Computed values

PET-OMat-S (machine-learned potential) gives NdCu2GeP (I4mm) a formation energy from the elements of -0.60 eV/atom.